| formula | case | theory | remark | result |
|---|---|---|---|---|
| slab of Si(111) in which every first-layer atom is bonded to one CH3 | etch step (*Si)3Si(CH3) + H2O(g) + H2O(g) → (*Si)2Si(CH3)(OH) + *SiH + H2O(g) (H2O breaking the Si-Si back bond, with a second H2O as the proton's relay), 1.15 nm² cell | r²SCAN+rVV10 | this method missed its lab check on barriers; a higher saddle may lie on the way; the saddle covers only a later part of the step | E_act (adsorbed reactants → TS) 3.47 eV; TS energy relative to isolated reactants 2.96 eV |
| α-cristobalite SiO2(101) with 4.9 single silanols per nm² | etch step (*O)3ZrF + HF(g) → (*O)2ZrF2···*OH (HF adding across the Zr-O back bond; Zr in place of the reacting Si atom), 1.63 nm² cell | HSE06-D3(BJ)//r²SCAN+rVV10 with a ωB97M-V cluster correction | r2SCAN+rVV10 missed its lab check on barriers; a lower adsorbed state, with the proton already passed, may exist; a lower path may exist | E_act (adsorbed reactants → TS) 0.47 eV |